Simulation summary

According to DFT (r2SCAN), a Sc₃CP(110) slab (Cmcm) (13.3 Å film) has a surface energy of 1.75 J/m².